{"formula": "Mg4Co2GeO8", "sg": "I4/mmm", "xc": "r2SCAN+U", "largest altermagnetic band splitting [eV]": 0.48, "average altermagnetic (AM) splitting of opposite-spin bands [eV]": 0.075, "stabilization energy of the best altermagnetic state over the best non-altermagnetic state [meV per magnetic atom]": 23.5}
{"formula": "F4 K1 La1", "sg": "R3̄m, No. 166", "xc": "DFT (r2SCAN)", "density [g/cm³]": 3.94, "signed distance to the hull of all other phases (positive above) [meV per atom]": 44, "cohesive energy [eV per atom]": 5.36}